1. F-43m CdTe(110) on Fm-3m Na2Se(110): r2SCAN+rVV10 with HSE06 band edges E_v(CdTe) - E_v(Na2Se) 1.16 eV, E_c(CdTe) - E_c(Na2Se) -0.49 eV
2. Im-3m Ta(100)/Fm-3m GeTe(100) interface: r2SCAN+rVV10 (remark: this method failed a lab check: work of separation) W_sep 3.48 J/m^2
3. PdCu3 contact to CdSe(000-1): r²SCAN interfacial energy σ 0.76 J/m^2
4. P213 RhSi(110) on Pa-3 PtAs2(110): r2SCAN+rVV10 (remark: this method failed a lab check: work of separation) W_sep 2.21 J/m^2